DFT results

* Cu2HgTiSe2Te2 [Fmm2]: GGA-PBEsol bulk modulus 61 GPa
* TiIrCu₄ [F-43m, No. 216]: HSE average volume per atom 12.6 Å³/atom
* Fe₂Zn₂OTe₃ [C222, No. 21]: PET-OMat-S (machine-learned potential) average volume per atom 22.9 Å³/atom
* SnTi₃CGe₃ [P3m1, No. 156]: AM05 N(E) within ~0.2 eV of E_F 0.734 states/eV per atom
* MgZrAuPd [F-43m, No. 216]: PBEsol+SOC N(E) within ~0.2 eV of E_F 0.663 states/eV per atom, mean magnitude of the group velocity on the Fermi surface 4.598 10⁵ m/s, G_H 34.40 GPa, Young's modulus E in the Hill approximation 95.09 GPa, C11 164.6 GPa, C12 119.1 GPa
* KBe4As3 [P4/mmm]: GGA-PBEsol bulk modulus 48 GPa
* In3GaAl3P7 [R3m]: GGA-PBEsol (remark: doubtful) mean clamped-ion dielectric constant 9.727, average lattice thermal conductivity at room temperature 23.87 W/m·K, lattice thermal conductivity κ_⊥ (normal to c) at room temperature 28.41 W/m·K, lattice thermal conductivity κ_L along c at room temperature 14.80 W/m·K, isotopically pure lattice thermal conductivity κ_pure at room temperature, averaged over x, y and z 24.06 W/m·K, static refractive index n(0) averaged over directions 3.119
* WRuN [C2/m, No. 12]: r²SCAN ΔH_f 0.04 eV atom⁻¹
* ScTeH [P-6m2]: GGA-PBEsol orientationally averaged effective hole mass (harmonic average) 0.082 m0, G_H 64.67 GPa, Young's modulus E in the Hill approximation 154.9 GPa, C11 159.0 GPa, C12 43.78 GPa
* WRh2Cu [Fmmm]: rVV10 calculated band gap E_g 0.00 eV
* Zr2Pd2Ag2InAl [P-4m2]: MACE-MPA-0 (machine-learned potential) ΔH_f -0.47 eV atom⁻¹
* CdI2-type nickel(IV) oxide: HSEsol calculated band gap E_g 2.52 eV